{"compound": "hexagonal KLiS (11-20) surface", "space_group": "No. 194", "system": "10.4 Å slab", "method": "BEEF-vdW", "E_vac − E_VBM [eV]": 4.50}
{"compound": "In2Te5", "space_group": "C2/m", "system": "sheet, 1 layer", "method": "r²SCAN+D3(BJ)", "E_vac − E_VBM [eV]": 5.21}
{"compound": "manganese disulfide", "system": "sheet", "method": "MS-B86bl", "E_vac − E_VBM [eV]": 5.79}
{"compound": "monoclinic Hf5S5Se3Te2", "space_group": "No. 8", "system": "sheet, number of layers: 2", "method": "r²SCAN+D3(BJ)", "E_vac − E_VBM [eV]": 5.23}
{"compound": "RbPS3", "space_group": "Immm", "system": "(110) surface, 16.1 Å film", "method": "DFT-r2SCAN", "E_vac − E_VBM [eV]": 5.38}
{"compound": "orthorhombic nickel selenite (100) surface", "space_group": "No. 62", "system": "5.8 Å slab", "method": "DFT-PBEsol", "remark": "not the ground state", "E_vac − E_VBM [eV]": 6.16}
{"compound": "monoclinic Mo4S5Se2Te", "space_group": "No. 6", "system": "sheet, 1-layer", "method": "HISS", "remark": "doubtful", "E_vac − E_VBM [eV]": 5.83}
{"compound": "BeAg2SnSe4", "space_group": "I-4", "system": "(100) surface, 5.9 Å film", "method": "N12-SX", "E_vac − E_VBM [eV]": 5.50}
{"compound": "orthorhombic InMnF3 (100) surface", "space_group": "No. 40", "system": "6.1 Å slab", "method": "BEEF-vdW", "remark": "not the ground state", "E_vac − E_VBM [eV]": 5.38}
{"compound": "rhombohedral Cd2Hg3S2Te3 (11-20) surface", "space_group": "No. 160", "system": "6.6 Å slab", "method": "HISS", "E_vac − E_VBM [eV]": 5.90}
{"compound": "monoclinic NaO4I (001) surface", "space_group": "No. 15", "system": "8.8 Å slab", "method": "DFT-PBEsol", "E_vac − E_VBM [eV]": 8.24}
{"compound": "monoclinic CuHgInTe3 (010) surface", "space_group": "No. 8", "system": "6.7 Å slab", "method": "DFT-r2SCAN", "E_vac − E_VBM [eV]": 4.90}